DFT-r2SCAN gives the (210) surface plane of Sc3WN [Pm-3m] a surface energy of 1.27 J m⁻².
DFT-r2SCAN predicts that the (01-12) surface plane of CaAl3 [R-3m] has a surface energy of 0.85 J m⁻².
DFT-r2SCAN gives the (20-21) surface plane of C14 Ta2Ni3Si a surface energy of 2.70 J m⁻².
r2SCAN+rVV10 predicts that the (130) surface of Cs4Si4Te3Se7 [Cc] has a surface energy of 0.22 J m⁻².
DFT-r2SCAN gives the (103) surface plane of FeNi2 [I4/mmm] a surface energy of 2.26 J m⁻².
DFT-r2SCAN gives the (0001) surface plane of Y3Re7In2 [R-3m] a surface energy of 1.50 J m⁻².
r2SCAN+rVV10 predicts that the (110) surface plane of (BF3)(PF3) [P212121] (remark: perhaps lowered by a distortion) has a surface energy of 0.09 J m⁻².
r2SCAN+D4 gives the (40-1) surface plane of ScSbTe2I2 [C2/m] a surface energy of 0.14 J m⁻².
DFT-r2SCAN gives the (11-20) surface plane of barium germanate [P63cm] a surface energy of 0.62 J m⁻².
DFT-r2SCAN gives the (20-21) surface plane of MnNiAs [P-62m] a surface energy of 1.10 J m⁻².
DFT-r2SCAN predicts that the (11-22) surface plane of Al2Ti2SnGeSiO13 [P3] (remark: may be polar) has a surface energy of 1.50 J m⁻².
DFT-r2SCAN gives the (0001) surface plane of Rh3Sn2Ge [P-62m] a surface energy of 1.36 J m⁻².
DFT-r2SCAN predicts that the (010) surface of BaRu2O4 [Pmmn] (remark: may be polar) has a surface energy of 1.67 J m⁻².
DFT-r2SCAN predicts that the (11-24) surface of Sc2SiBSe [P-6m2] has a surface energy of 1.12 J m⁻².
r2SCAN+rVV10 gives the (0001) surface plane of InZrS3 [P-31m] a surface energy of 0.15 J m⁻².
r2SCAN+rVV10 predicts that the (110) surface plane of SrCa2PbTe4 [P4/mmm] has a surface energy of 0.57 J m⁻².
DFT-r2SCAN gives the (21-30) surface plane of Sc3SiN2 [P63/mmc] a surface energy of 1.72 J m⁻².
DFT-r2SCAN predicts that the (100) surface of In2Ti2O7 [Fd-3m] (remark: perhaps lowered by a distortion) has a surface energy of 1.07 J m⁻².
DFT-r2SCAN predicts that the (110) surface of LaAcAl2O6 [Fm-3m] (another cut) (remark: may be polar) has a surface energy of 4.39 J m⁻².
DFT-r2SCAN gives the (101) surface plane of Na8Li(CN2)3(N3)3 [P4/mmm] (remark: may be polar) a surface energy of 0.63 J m⁻².
DFT-r2SCAN predicts that the (21-31) surface plane of Pd3S8 [R-3] has a surface energy of 0.39 J m⁻².
DFT-r2SCAN predicts that the (110) surface of Lu2HfZrAuTl3 [P4mm] has a surface energy of 0.95 J m⁻².
r2SCAN+rVV10 predicts that the (11-26) surface plane of ZnGe2Se [R3m] (remark: may be polar) has a surface energy of 0.94 J m⁻².
r2SCAN+rVV10 predicts that the (10-1) surface plane of gamma-sulfur [P2/c] has a surface energy of 0.12 J m⁻².
DFT-r2SCAN predicts that the (20-21) surface plane of W2IrN [P-6m2] has a surface energy of 3.21 J m⁻².
r2SCAN+rVV10 gives the (310) surface plane of PbSn2Po2Te [I4/mmm] a surface energy of 0.37 J m⁻².
r2SCAN+D3 gives the (100) surface of LiBe5NOF12 [C2] a surface energy of 0.29 J m⁻².
DFT-r2SCAN gives the (210) surface plane of Zn3CoS4 [P-43m] a surface energy of 0.77 J m⁻².
DFT-r2SCAN gives the (210) surface plane of PdCdAs [F-43m] (remark: perhaps lowered by a distortion) a surface energy of 0.62 J m⁻².
DFT-r2SCAN predicts that the (10-11) surface plane of CaInSi [P3m1] has a surface energy of 0.60 J m⁻².
r2SCAN+rVV10 gives the (10-10) surface of NaLiTe6 [P3m1] a surface energy of 0.40 J m⁻².
DFT-r2SCAN predicts that the (221) surface of TiO2-II [Pbcn] has a surface energy of 1.18 J m⁻². In the lab, TiO2 (rutile, P42/mnm) shows a mean surface energy of 2.2 J/m² (calorimetry).